[r²SCAN] amorphous InGaZnO4, O atom (neighbours Ga at 1.87 Å (which has 4 O), Zn at 1.88 Å (4 O), Zn at 1.92 Å (3 O); 2.94 Å from the defect) at an O vacancy (charge +1; the missing O was bonded to 3 In and 1 Zn; nearest metals In at 1.8 Å, Zn at 1.9 Å, In at 2.5 Å, In at 2.6 Å and Ga at 3.5 Å) (remark: a learned potential made the glass; this form is never the stable one in HSE06): site-projected s spin magnetisation (PAW sphere) = 0.006 electrons, np↑ − np↓ within the atomic PAW sphere = 0.052 electrons